hybrid DFT (HSE06) predicts that orthorhombic Al₃SbSe₂ (space group Immm) (under 0.5 GPa) (remark: without LO-TO splitting) has an ω_max(Γ) of 289 cm^-1.
DFT (r2SCAN) predicts that ScAgPtZn (space group F-43m) (on the lattice of ScRhPtZn) has a density of states within about 0.2 eV of the Fermi energy of 0.441 states/eV per atom, a ⟨vF⟩ of 6.974 10⁵ m/s, a Drude ħω_p (rms average over x, y and z) of 6.228 eV and a ⟨ρλ⟩ (orientational average) of 9.252 10⁻¹⁶ Ω m².
MACE-MPA-0 (machine-learned potential) predicts that cubic AlIrMoW (space group F4̄3m) has a longitudinal wave velocity of the polycrystalline aggregate of 5.478 km s⁻¹, a transverse elastic wave velocity in the polycrystal of 2.423 km s⁻¹ and an elastic-constant Debye temperature TD of 331.9 K.
WC predicts that tetragonal F₂FeO₂Sr₂ (space group I4/mmm) has a magnetization M of 0.46 Bohr magnetons per atom.
DFT (r2SCAN) gives monoclinic Ag₂S₄SiZn (space group Pc) ((010)-plane biaxial strain: -1.5%) a calculated direct gap Eg,dir of 2.431 eV. Experiment gives unstrained Ag2S4SiZn (Pc) an optical gap of 3.28 eV.
LDA (VWN) gives WPdSi2 (space group P4/mmm) a calculated VBM–CBM gap of 0.00 eV.
TPSS gives tetragonal Cu₂Ni₃W (space group P4/mmm) a density of states within about 0.2 eV of the Fermi energy of 0.790 states/eV per atom.
DFT (r2SCAN) predicts that trigonal HfMoN₃Ti (space group P3̄m1) has a density of 9.684 g/cm³, a mean NN distance of 2.163 Å, a unit-cell parameter a of 3.100 Å, a c of 15.02 Å and an avg. NN distance at the Mo site (6 neighbors) of 2.207 Å.
DFT (r2SCAN) predicts that trigonal ordered Al₀.₅Ga₁.₅NAs (space group P3m1) (remark: without LO-TO splitting) has an ω_max(Γ) of 637 cm^-1.
WC predicts that tetragonal Al₂CaRu (space group P4/mmm) has a volume per atom of 18.0 Å³/atom.
MACE-MPA-0 (machine-learned potential) predicts that monoclinic HgI₂O₂SnSr (space group Cm) has a heat of formation of -1.40 eV per atom.
HSE06+BSE predicts that ZnTiO3 (space group P-1) (-1% biaxial strain in the (001) plane) has a binding energy Eb of the lowest-energy direct exciton of 1.190 eV, a lowest bright exciton energy of 4.153 eV and a refractive index n at 589 nm with electron-hole interaction of 2.059.
hybrid DFT (HSE06) gives TiW (space group Imma) a calculated VBM–CBM gap of 0.00 eV.
DFT (PBEsol) predicts that orthorhombic Co₆Sn₃TiZr₂ (space group Immm) has a volume per atom of 14.5 Å³/atom.
DFT (PBEsol) gives monoclinic Al₂CuW₃ (space group P2/m) a volume per atom of 14.6 Å³/atom.
SevenNet-0+D3(BJ) (machine-learned potential) gives InAl3Ga3P4Sb3 (space group Cm) a volume per atom of 24.0 Å³/atom.
DFT (PBEsol) predicts that MgTlO6I (space group P312) (at 12 GPa) has a volume per atom of 11.2 Å³/atom.
DFT (PBEsol) gives monoclinic CGe₃Sn₂ (space group Cm) a density of states within about 0.2 eV of the Fermi energy of 0.076 states/eV per atom, a Voigt–Reuss–Hill shear modulus of 46.27 GPa, an E_VRH of 115.0 GPa, a Voigt-Reuss-Hill Poisson ratio ν_VRH of 0.243, a hardness (Vickers, empirical estimate) of 6.986 GPa and a longitudinal wave velocity of the polycrystalline aggregate of 4.804 km s⁻¹.
hybrid DFT (HSE06) gives monoclinic Cd₆SSe₄Te (space group Cm) (remark: doubtful: it includes the strain energy of another functional's geometry) a heat of formation of -0.73 eV per atom.
PET-OMAD-S (machine-learned potential) predicts that orthorhombic Sc₂Te₃ (scandium sesquitelluride) (space group Immm) has a bulk modulus K of 34 GPa.
DFT (r2SCAN) gives beta-cristobalite-type germanium(IV) oxide (space group I4̄2d) ((001)-plane biaxial strain: +1%) an energy difference ΔE with respect to the unstrained lattice of 0.060 meV per atom and a mean biaxial stress (tension positive) of 0.347 GPa.
r2SCAN+rVV10 gives Sn2TiS6 (space group C2/m) a harmonic average of the effective mass of holes over crystal directions of 0.713 m0, a Voigt–Reuss–Hill shear modulus of 22.26 GPa, an E_VRH of 55.37 GPa and a Voigt-Reuss-Hill Poisson ratio ν_VRH of 0.243.
PET-OMat-S (machine-learned potential) gives trigonal Al₈LuZr₃ (space group P3m1) a Voigt–Reuss–Hill shear modulus of 80.19 GPa, an E_VRH of 191.7 GPa, a stiffness matrix element C11 of 220.1 GPa, a stiffness matrix element C12 of 44.98 GPa, a stiffness matrix element C13 of 55.07 GPa and a stiffness matrix element C33 of 192.7 GPa.
WC predicts that monoclinic ordered YAgTe₀.₅Se₁.₅ (space group Cm) has a harmonic average of the effective mass of holes over crystal directions of 0.419 m0.